Simulation summary

At the DFT (LDA) level, ZrFe₄SiGe in Cmmm (remark: doubtful: it includes the strain energy of another functional's geometry) shows an energy of mixing from ZrFe4Si2 and ZrFe4Ge2 in the P42/mnm structure of 0.549 meV/atom.